Q: What does LAK on r2SCAN geometries give for a Zn atom (bonded to 5 O; 3.92 Å from the defect) at an O vacancy holding two H (charge +2; as one H on metal and a hydroxyl; the missing O was bonded to 2 In and 2 Zn; nearest metals In at 2.2 Å, In at 2.6 Å, Zn at 2.7 Å, Zn at 3.0 Å and In at 3.8 Å) in amorphous indium gallium zinc oxide with an atomic ratio of In:Ga:Zn = 2:1:2 (remark: such values missed their lab check; a learned potential made the glass; the structure isn't a minimum in HSE06)?
A: The ⁶⁷Zn quadrupolar coupling constant C_Q is 25.2 MHz.

Task: estimate the DFT-r2SCAN result for a Zn atom (bonded to 4 O; 3.84 Å from the defect) at an O vacancy (charge +2; the missing O was bonded to 2 In and 1 Zn; nearest metals Zn at 2.0 Å, In at 2.5 Å, In at 2.6 Å, Zn at 2.8 Å and Zn at 3.0 Å) in amorphous InGaZnO₄ cooled from the melt at 270 K/ps (remark: such values missed their lab check; a learned potential made the glass; includes a lasting rearrangement of the glass).
Answer: ⁶⁷Zn quadrupolar coupling constant C_Q -27.5 MHz and EFG asymmetry parameter η 0.50

Task: estimate the DFT-r2SCAN result for a Zn atom (bonded to 4 O at 1.94 to 2.11 Å) in amorphous indium zinc oxide with an atomic In:Zn ratio of 1:2 (melt-quench model no. 2, without defects) (remark: such values missed their lab check; a learned potential made the glass).
Answer: ⁶⁷Zn quadrupolar coupling constant C_Q 33.4 MHz and EFG asymmetry parameter η 0.39

Task: estimate the HSE06 on r2SCAN geometries result for a Zn atom (bonded to 5 O; 2.46 Å from the defect) at interstitial H (charge -1; as H on metal; nearest metals Ga at 1.6 Å, In at 2.2 Å, Zn at 2.5 Å, In at 3.4 Å and Ga at 3.5 Å) in amorphous indium gallium zinc oxide with an atomic ratio of In:Ga:Zn = 1:1:4 (remark: such values missed their lab check; a learned potential made the glass; usually not the lowest form at this charge; includes a lasting rearrangement of the glass).
Answer: ⁶⁷Zn quadrupolar coupling constant C_Q -15.3 MHz

Task: estimate the LAK on r2SCAN geometries result for a Zn atom (bonded to 4 O; 3.71 Å from the defect) at an O vacancy holding one H (charge -1; as H on metal; the missing O was bonded to 3 In and 1 Ga; nearest metals Ga at 1.7 Å, In at 2.4 Å, In at 2.6 Å, In at 2.9 Å and In at 3.4 Å) in amorphous indium gallium zinc oxide with an atomic ratio of In:Ga:Zn = 3:1:1 (remark: such values missed their lab check; a learned potential made the glass; it may ionize in a larger cell; metals trap two of the electrons, and in HSE06 such forms are almost never as stable as charge +1; includes a lasting rearrangement of the glass).
Answer: ⁶⁷Zn quadrupolar coupling constant C_Q -26.9 MHz

Task: estimate the HSE06 on r2SCAN geometries result for a Zn atom (neighbours O at 1.92, 1.94 and 2.09 Å; H at 1.76 Å; nearest metal Zn at 2.95 Å; 1.76 Å from the defect) at an O vacancy holding two H (charge +2; as one H on metal and a hydroxyl; the missing O was bonded to 3 In and 1 Zn; nearest metals Zn at 2.1 Å, In at 2.1 Å, In at 2.2 Å, In at 2.7 Å and Zn at 2.8 Å) in amorphous indium zinc oxide with an atomic In:Zn ratio of 1:3 (remark: such values missed their lab check; a learned potential made the glass).
Answer: ⁶⁷Zn quadrupolar coupling constant C_Q 24.9 MHz and EFG asymmetry parameter η 0.77

Task: estimate the r2SCAN with semicore states result for a Zn atom (bonded to 4 O at 1.93 to 2.11 Å) in amorphous In-Ga-Zn oxide (In:Ga:Zn = 1:3:6) (defect-free, quenched sample 3) (remark: such values missed their lab check; a learned potential made the glass).
Answer: ⁶⁷Zn quadrupolar coupling constant C_Q 21.8 MHz

Task: estimate the HSE06 on r2SCAN geometries result for a Zn atom (bonded to 4 O; 2.43 Å from the defect) at interstitial H (charge -1; as a hydroxyl; nearest metals Zn at 2.4 Å, Zn at 2.4 Å, Zn at 2.6 Å, Zn at 2.8 Å and Zn at 2.9 Å) in amorphous indium zinc oxide with an atomic In:Zn ratio of 1:5 (remark: such values missed their lab check; a learned potential made the glass; it may ionize in a larger cell; metals trap two of the electrons, and in HSE06 such forms are almost never as stable as charge +1; includes a lasting rearrangement of the glass).
Answer: ⁶⁷Zn quadrupolar coupling constant C_Q 14.0 MHz

Task: estimate the LAK on r2SCAN geometries result for a Zn atom (bonded to 4 O; 3.13 Å from the defect) at an O vacancy (charge +2; the missing O was bonded to 1 In, 1 Ga and 2 Zn; nearest metals Zn at 1.7 Å, In at 2.3 Å, Ga at 2.5 Å, Zn at 3.1 Å and Zn at 3.3 Å) in amorphous indium gallium zinc oxide with an atomic ratio of In:Ga:Zn = 1:1:2 (remark: such values missed their lab check; a learned potential made the glass; includes a lasting rearrangement of the glass).
Answer: ⁶⁷Zn quadrupolar coupling constant C_Q -10.7 MHz

Task: estimate the DFT-r2SCAN result for a Zn atom (bonded to 5 O at 1.94 to 2.35 Å) in amorphous In-Ga-Zn oxide (In:Ga:Zn = 5:1:6) (defect-free, quenched sample 1) (remark: such values missed their lab check; a learned potential made the glass).
Answer: ⁶⁷Zn quadrupolar coupling constant C_Q -25.2 MHz and EFG asymmetry parameter η 0.31

Q: What does DFT-r2SCAN give for a Zn atom (bonded to 4 O; 3.97 Å from the defect) at an O vacancy holding two H (charge +2; as one H on metal and a hydroxyl; the missing O was bonded to 3 In and 1 Zn; nearest metals Zn at 1.9 Å, In at 2.2 Å, In at 2.2 Å, In at 2.7 Å and Zn at 3.3 Å) in amorphous In-Zn oxide (In:Zn = 1:1) (remark: such values missed their lab check; a learned potential made the glass; the structure isn't a minimum in HSE06)?
A: The ⁶⁷Zn quadrupolar coupling constant C_Q is -12.8 MHz and the EFG asymmetry parameter η is 0.37.

Task: estimate the LAK on r2SCAN geometries result for a Zn atom (bonded to 4 O; 4.00 Å from the defect) (the lower in coupling of 2 such) at an O vacancy (charge 0; the missing O was bonded to 3 Ga; nearest metals Ga at 1.4 Å, Ga at 1.6 Å, Ga at 2.3 Å, Ga at 3.4 Å and Zn at 3.4 Å) in amorphous gallium zinc oxide with an atomic Ga:Zn ratio of 2:1 (remark: such values missed their lab check; a learned potential made the glass).
Answer: ⁶⁷Zn quadrupolar coupling constant C_Q -28.7 MHz